Simulation summary

[r2SCAN+rVV10] Ta₂Co₃Au₂ [R3̄m, #166], neutral vacant Au site, relative to the pure elements, supercell of 28 atoms (remark: doubtful: it includes the strain energy of another functional's geometry): formation enthalpy = 0.70 eV